First-principles data

Crystal & Symmetry & System & Functional & Remark & Maximum zone-center phonon frequency (no LO-TO splitting) [1/cm] \\
\hline
LiNi2P2 & I4/mmm & (001) in-plane biaxial strain of +1.5% & PET-OMat-S (machine-learned potential) & without LO-TO splitting & 475 \\
SrAg2Zn2 & I4/mmm & - & PET-MAD-S 1.6 (machine-learned potential) & without LO-TO splitting & 177 \\
PbMoSe4 & I41/a & - & PBEsol & without LO-TO splitting & 327 \\
BaAl2O4 & Ama2 & (001) in-plane biaxial strain of -1% & r2SCAN & without LO-TO splitting & 962 \\
Pb4Hg2Se2TeS3 & C2 & with the lattice vectors of Cd4Hg2Se2TeS3 & PBEsol & without LO-TO splitting & 278 \\
γ-SrRh2As2 & - & +1.2% axial strain in the [001] direction & r2SCAN & without LO-TO splitting & 246 \\
RbMgH2F & P4/mmm & +2.25% axial strain along [110] at fixed cross-section & SOGGA11 & without LO-TO splitting & 804 \\
Sc2SbBi & P63/mmc & at 4 GPa & PET-OMat-S (machine-learned potential) & without LO-TO splitting & 252 \\
Cd4Hg3S6Se & R3m & at 1 GPa & r2SCAN & without LO-TO splitting & 298 \\
thortveitite (Sc2Si2O7) & C2/m & at 12 GPa & r2SCAN & without LO-TO splitting & 1215 \\
In5P2As3 & Cm & under 6 GPa & r2SCAN & without LO-TO splitting & 355 \\
PbSi3CGe3 & Amm2 & (010) in-plane biaxial strain of +0.75% & PBEsol & without LO-TO splitting & 635 \\
Mg3BN3 & P4/mmm & - & HSE06 & without LO-TO splitting & 1795 \\
Zn6In2N & Fm-3m & - & SOGGA & without LO-TO splitting & 252 \\
ZnHfF6 & Fm-3m & - & PET-MAD-S 1.6 (machine-learned potential) & without LO-TO splitting & 659 \\
Ti5Ir4Al & P4/mmm & - & MACE-MPA-0 (machine-learned potential) & without LO-TO splitting & 318 \\